First-principles data

When Cu2AlCrO4 in #164 is calculated with r2SCAN+U, the max. phonon frequency is 849 1/cm, the DOS-weighted average phonon frequency ωav is 396 1/cm, the Debye temp. (from avg. phonon frequency) is 760 K, the largest gap in the vibrational density of states (VDOS) is 0 1/cm, the zero-point energy (ZPE) is 73.7 meV per atom and the cv at 298 K is 0.535 J/g·K.

When BaSiO3 in #15 is calculated with r2SCAN, the max. phonon frequency is 1118 1/cm, the DOS-weighted average phonon frequency ωav is 418 1/cm, the Debye temp. (from avg. phonon frequency) is 802 K, the largest gap in the vibrational density of states (VDOS) is 168 1/cm, the zero-point energy (ZPE) is 77.7 meV per atom and the cv at 298 K is 0.414 J/g·K.

We ran r2SCAN on Ca4Ru6O19 in #197 and found that its max. phonon frequency is 730 1/cm, its DOS-weighted average phonon frequency ωav is 358 1/cm, its Debye temp. (from avg. phonon frequency) is 687 K, its largest gap in the vibrational density of states (VDOS) is 18 1/cm, its zero-point energy (ZPE) is 66.6 meV per atom and its cv at 298 K is 0.516 J/g·K.

We ran r2SCAN on AgCrHfS4 in Cm and found that its max. phonon frequency is 360 1/cm, its frequency of the uppermost LO branch as q → 0 is 359 1/cm, its DOS-weighted average phonon frequency ωav is 201 1/cm, its Debye temp. (from avg. phonon frequency) is 385 K, its largest gap in the vibrational density of states (VDOS) is 0 1/cm and its zero-point energy (ZPE) is 37.4 meV per atom.